Computed values

Formula, Symmetry, Case, Method, Remark, Result
ZnMn3O7, No. 148, "(01-15) facet, O termination above O, Zn, O (out of MnO2), MnO (out of MnO2), Mn, O and MnO, from the bulk band edges", HSE06, -, electron affinity (EA) 5.31 eV
monoclinic zirconia, -, "molybdenum at an interstitial site (Mo_i), optimal growth conditions for forming the defect", r²SCAN with HSE06 band edges, further charges may be stable, formation energy (E_F = E_g/2) 3.06 eV